At the r2SCAN+rVV10//rev-vdW-DF2 level, the reaction cyclo[CH2CH2CHCHCH]* → CpH* + H* on Ni-terminated δ-Ni2Si(100) (axes b < a < c) (remark: not checked against measurements) shows a reaction energy relative to isolated adsorbed species, without coadsorbate interactions of -0.39 eV.
According to DFT (r2SCAN), Hf-substituted Al$_{0.67}$Sc$_{0.33}$N in the rocksalt structure (cation-site occupancy: 6.25% Hf, 2.08% compensating vacancies) (0 GPa, Al$_{28}$Sc$_{16}$Hf$_{3}$N$_{48}$ quasirandom supercell, single configuration) (remark: the same calculation in r2SCAN+rVV10 missed its lab check) has a ΔE vs. wurtzite (B4) of 97.1 meV per formula unit.
According to LAK ΔSCF on r2SCAN geometries, a Zn atom (neighbours O at 1.92, 2.08, 2.11, 2.12 and 2.17 Å; nearest metal Ga at 2.90 Å; 2.27 Å from the defect) at interstitial H (charge +1; as a hydroxyl; nearest metals Zn at 2.3 Å, Zn at 2.4 Å, In at 2.5 Å, Ga at 2.7 Å and Ga at 3.4 Å) in amorphous InGaZnO$_{4}$ with a low mass density of 5.53 g cm⁻³ (remark: not checked against measurements; a learned potential made the glass; without the cell's charged background, about 0.2 eV higher per unit of positive charge) has a core-electron binding energy shift ΔCEBE of Zn 2p from the Zn mean in the defect-free film of 0.24 eV.
At the B2GP-PLYP-D3(BJ)//ωB97X-D3(BJ) level, the gas-phase dissociative ionization e⁻ + Sr(allyl)2 → Sr(allyl) + allyl⁺ + 2 e⁻ (remark: not checked against measurements) shows a thermochemical onset at 0 K of 10.40 eV.
At the DFT (r2SCAN) level, N on O's site next to a vacancy of Ga in beta-Ga2O3 in C2/m (charge +4, at a 4-fold site of Ga and a 4-fold site of O, C1 but nearly Cs symmetry, local vibrational mode: the 2nd highest of 3) (remark: its lab check passed, but had no case like this) shows a ν$_{harm}$ of 1343 cm⁻¹ and a ν̃_harm (¹⁴N → ¹⁵N at the defect's N) of 1309 cm⁻¹.
At the hybrid DFT (HSE06) level, a C$_{i}$ center in 2H-tungsten disulphide (remark: a lower state may be missing; this method missed its lab check on levels) shows a PL band width W(300 K) for electron capture by the 0 state of 0.40 eV.
According to RPBE//rev-vdW-DF2, the reaction Ir(cod)* → Ir* + cod* on Ir(111) (cod: 1,5-cyclooctadiene) (remark: this method puts whole depositions too far uphill) has a reaction energy relative to isolated adsorbed species, without coadsorbate interactions of 2.20 eV.
At the hybrid DFT (HSE06) level, interstitial oxygen in amorphous indium gallium zinc oxide (In:Ga:Zn = 2:1:2) (peroxide site, distances for charge 0: r(Zn–O_a) = 1.94, 1.95 Å, r(Ga–O_b) = 1.90 Å, r(Zn–O_b) = 2.10 Å) (remark: a learned potential made the glass; not checked against measurements, and a related check on crystals missed; the RPA puts such levels lower in energy; one site in one model) shows a transition level (0/−2) below E$_{c}$ of 0.65 eV.
At the HSE06 on r2SCAN geometries level, InAs (space group F-43m) doped with Sn to 1.1×10²¹ cm⁻³ (6.25% substitution of In) (periodic impurity array (q = 0), undoped r2SCAN+rVV10 latt. params., w/o SOC) (remark: not checked against measurements) shows a zone-folding-corrected Fermi velocity ratio v$_{F}$(doped)/v$_{F}$(undoped band) of 0.98, a Fermi-surface spectral weight of the unfolded band of 72 %, a projection of the band onto Sn atoms at the Fermi surface of 13 % and a fraction of the band on the replaced host atom prior to doping, at the Fermi surface of 3.3 %.
At the transition-state theory on r2SCAN+rVV10 level, pentakis(dimethylamido)tantalum adsorbed on a full inhibitor layer of butanethiol (bound by BuSH → C4H9S* + ½ H2; 5.7 per nm²) on bare Ru(0001) (1.57 nm² cell, gas at 10 Pa) (remark: not checked against measurements; with estimated vibrations) shows a log10 of the equilibrium fractional coverage by the intact molecule at 250 °C, ignoring reactions of -10.0.
According to transition-state theory on r2SCAN+rVV10, the reaction Si-O + H2O → Si-OH + H-O of one molecule with one Si-O bond in Si$_{40}$O$_{40}$N$_{18}$C$_{10}$H$_{14}$ model of amorphous SiOCN with 11 at.% hydrogen (one site selected for low final-state energy, d(Si–O) = 1.67 Å, ∠Si–O–Si = 172°, attacked Si with 3 O and 1 C neighbors, leaving O with 2 Si) (remark: not checked against measurements; the glass is a bond-switching model; no tunnelling or back reaction) has a decadic logarithm of the kinetic prefactor in s⁻¹ with the zero-point vibrational term at 900 °C of 11.1.
According to DD-RSH-CAM, an Ag$_{i}$ center in rutile stannic oxide in #136 (remark: a lower state may be missing; less sure for a partly filled d or f shell; the host's gap may be too wide; this method missed its lab check) has a triple donor level (+3/+2) above E$_{v}$ of 0.98 eV, a triple donor level (+3/+2) below E$_{c}$ of 3.16 eV, a double donor level (+2/+1) above E$_{v}$ of 2.19 eV and a double donor level (+2/+1) below E$_{c}$ of 1.95 eV.